Calculated properties

compound & space group & theory & remark & magnetization M [Bohr magnetons per atom] & measured \\
\hline
Cd1 Ge2 O5 & P-1, no. 2 & r²SCAN+rVV10 & - & 0.00 & - \\
NaCl-type PaC & - & r²SCAN+rVV10 & - & 0.00 & - \\
Mo1 Ta1 & Pm-3m, no. 221 & DFT (r2SCAN) & - & 0.00 & - \\
K4 O4 Ru1 & I4/m, no. 87 & r²SCAN+rVV10 & the magnetic order is undecided & 0.22 & - \\
MgCdGe2P4 & I-4 & r²SCANh & - & 0.00 & - \\
enargite Cu3AsS4 & - & DFT (r2SCAN) & - & 0.00 & - \\
FeB & Cmcm & r²SCAN+rVV10 & - & 0.95 & FeB (FeB type, Pnma): saturation moment per atom = 0.56 μB (bulk magnetic measurements) \\
Ca1 O4 W1 & I4_1/a, no. 88 & DFT (r2SCAN) & - & 0.00 & - \\
Bi1 In2 Sb1 & I-42d, no. 122 & r²SCAN+rVV10 & - & 0.00 & - \\
Cd4SeS3 & R3m & hybrid DFT (HSE06) & - & 0.00 & - \\
Cu2 F9 Fe1 & P-3m1, no. 164 & r²SCAN+U & - & 0.00 & - \\
Ca1 Cr1 F6 & R-3, no. 148 & r²SCAN+U & the magnetic order is undecided & 0.25 & - \\
As2 Hg1 & P6_3/mmc, no. 194 & DFT (r2SCAN) & - & 0.00 & - \\
Ca7 N2 Tl3 & Cmmm, no. 65 & DFT (r2SCAN) & - & 0.00 & - \\
Ba1 Pb1 Rh1 & C2/m, no. 12 & r²SCAN+rVV10 & - & 0.00 & - \\
Ti4NiSb2 & I4/mcm & DFT (r2SCAN) & - & 0.00 & - \\
B4 Mo3 Ti1 V2 & Amm2, no. 38 & DFT (r2SCAN) & - & 0.00 & - \\
Nb2 O13 Te4 & P-1, no. 2 & DFT (r2SCAN) & - & 0.00 & - \\
CdGaSbTe & Pmn21 & hybrid DFT (HSE06) & - & 0.00 & - \\
Sr3Sc2O5Br2 & I4/mmm & HSE06+D3 & - & 0.00 & - \\
Cu1 Nb1 Te2 & P2_1/m, no. 11 & rev-vdW-DF2 & - & 0.00 & - \\
Cu1 F1 Sr1 Te1 & P4/nmm, no. 129 & r²SCAN+rVV10 & - & 0.00 & - \\
florenskyite (TiFeP) & - & DFT (r2SCAN) & - & 0.00 & - \\
CdI2-type MnO2 & - & r²SCAN+U & - & 1.00 & - \\